Crystal, Space group, Case, Functional, Remark, Result
MgPd4As2, "P1, No. 1", "neutral native palladium interstitial, 28 atoms per supercell, pure elements as reference", MS-PBEl, doubtful: it includes the strain energy of another functional's geometry, formation energy 0.10 eV
TiNb3(110), "Fm-3m, No. 225", film thickness 9.2 Å, r2SCAN+SOC, -, density of states within about 0.2 eV of the Fermi level 1.516 states/eV per atom
ZnPo, F-43m, "(110) surface, 11.1 Å film", optB86b-vdW, -, electron affinity 4.23 eV
In2SnTeO8(010), "Cmmm, No. 65", film thickness 3.5 Å, r²SCAN, -, surface energy 0.86 J/m²
Fe4PtNi3, P4/mmm, "Mn substituting for Ni (site 1 of 3), 1 in 12", SevenNet-l3i5 (machine-learned potential), -, substitution energy 0.29 eV
Mg2CdZnSe4, P3m1, "Sb substituting for Cd, 1 in 4", PBEsol+SOC, "doubtful: the moment doesn't fit the electron count, so bands are partly filled on this k-mesh", "net spin moment of the cell 0.683 μB; largest spin moment on one atom 0.181 μB; largest orbital moment on one atom, in size 0.001 μB"
V2O3F3, P1, -, HSE06, doubtful, theoretical widest gap near the Fermi level 3.169 eV
LaRhGe(110), "I41md, No. 109", film thickness 6.1 Å, r²SCAN, -, work function 2.37 eV
ZrTiTe4, P2/m, "Fe substituting for Ti, 1 in 4", r²SCAN, -, density of states within about 0.4 eV of the Fermi level 0.389 states/eV per atom; spin polarisation near the Fermi level 4.43 %; net spin moment of the cell 4.614 μB; largest spin moment on one atom 3.567 μB
Ti2VGe6, "C222, No. 21", -, r²SCAN, -, theoretical band gap 0.00 eV
C3Se2Cl4, "P21/m, No. 11", "neutral selenium vacancy, cell size N_atoms = 36", HSE06+D3(BJ), -, theoretical widest gap near the Fermi level 1.955 eV; theoretical gap between filled and empty levels 1.955 eV
Ni2Au3CuSn6, P-31m, "(11-20) surface, 3.6 Å film", r²SCAN, -, density of states within about 0.2 eV of the Fermi level 0.621 states/eV per atom